| crystal | space group | method | result |
|---|---|---|---|
| Fe2Ni5Al | I4/mmm | r2SCAN meta-GGA | largest site-resolved magnetic moment 2.96 μ_B; saturation magnetization 1.04 T; absolute DOS spin polarization at EF 37 %; E(lowest non-FM order) − E(FM) 11 meV per magnetic atom |
| LiAsTeO6 | R3 | HSE06 hybrid DFT | theoretical band-gap energy 3.11 eV |
| BaHgS2 | Pmc2_1 | r2SCAN+rVV10 | theoretical band-gap energy 1.44 eV |
| double perovskite Sr2CuTeO6 | - | r2SCAN+U | ρ 6.11 g/cc; ΔE vs. competing phases -12 meV atom⁻¹ |